{"compound": "Tl₃UPu₃Te₈", "space_group": "R-3m", "method": "r2SCAN+rVV10", "electronic density of states at the Fermi level N(EF) [per eV per atom]": 0.21}